Calculated properties

[rev-vdW-DF2] step SiHCl3* → SiCl3* + H* on Si-precovered CsCl-type RuSi(110) (Ru/Si termination, 14.4 Si nm⁻²), surface cell area 0.97 nm² (remark: this method missed its lab check on clean surfaces' barriers; the clean surface's value is doubtful; it binds differently on the clean surface): ΔE_TS relative to the clean surface (gas-phase reference for both) = 0.72 eV
[PBEsol] perovskite SrTiO3:Nd,Al (6 Nd_Sr + 6 Al_Ti per 8 f.u.), one quasi-random cell, stress-free, space group Amm2, pseudocubic axes a ≤ b ≤ c, single domain at 0 K and fixed strain (remark: the same calculation in r2SCAN+rVV10 missed its lab check; omits the quantum motion that keeps real SrTiO3 non-polar): lowest eigenvalue of ε(0) = 21.3, median eigenvalue of the static permittivity tensor ε_s = 33.1, max. principal static k-value = 41.1
[r²SCAN + transition-state theory with a kT/h prefactor] Si0.5Ge0.5(001)/SiO2 interface with Si0.5Ge0.5 pseudomorphically strained to Si, Si dangling bond (backed by two Si and one Ge, a model of the Pb1 centre) near the interface, 1.0 Å into the Si0.5Ge0.5 from interface 1, total charge 0, reaction: Si-H → bare Si + H on a nearby anion (remark: one path at one site in one model; the same calculation in HSE06 missed its lab check): log10 k_f (k_f in s⁻¹, ZPE-corrected) at 125 °C = -21.7, log10 k_f (k_f in s⁻¹, ZPE-corrected) at 400 °C = -7.3, log10 of the reverse-reaction rate per second with zero-point vibrational energy correction, 125 °C = 10.8, log10 of the reverse-reaction rate per second with zero-point vibrational energy correction, 400 °C = 11.9
[transition-state theory on HSE06-D3(BJ)//r²SCAN+rVV10] clean buckled-dimer Ge(100)-p(2×2), reaction H2O → OH* + H* (dissociative adsorption), 1.28 nm² surface cell (remark: r2SCAN+rVV10 missed its lab check on barriers): log10 of the gas-surface reaction rate in s⁻¹ per free site at a reactant gas pressure of 1 Torr and 100 °C = -2.1, log10 of the gas-surface reaction rate in s⁻¹ per free site at a reactant gas pressure of 1 Torr and 200 °C = -1.3, log10 of the gas-surface reaction rate in s⁻¹ per free site at a reactant gas pressure of 1 Torr and 300 °C = -0.7, log10 of the gas-surface reaction rate in s⁻¹ per free site at a reactant gas pressure of 1 Torr and 400 °C = -0.3, log10 k (s⁻¹) for barrier crossing from the adsorbed state, 100 °C = 1.3, log10 k (s⁻¹) for barrier crossing from the adsorbed state, 200 °C = 3.5